We ran hybrid DFT (HSE06) on orthorhombic Cu1 P3 Si2 (space group Imm2) and found that its HSE06 band gap is 0.30 eV.
When monoclinic Co1 Cu1 F6 (space group C2/m) is calculated with hybrid DFT (HSE06), the HSE06 band gap is 3.05 eV.
When orthorhombic Fe3 O6 V1 (space group Pna21) is calculated with hybrid DFT (HSE06), the HSE06 band gap is 1.82 eV.
When tetragonal Co1 Li2 S2 (space group I-4m2) is calculated with hybrid DFT (HSE06), the HSE06 band gap is 2.05 eV.